| Compound | Space group | Theory | Average volume per atom [Å³ per atom] |
|---|---|---|---|
| KAgC2 | P4/mmm | r2SCAN+rVV10 | 23.3 |
| Li11Ni2N5 | P1 | r²SCAN | 11.7 |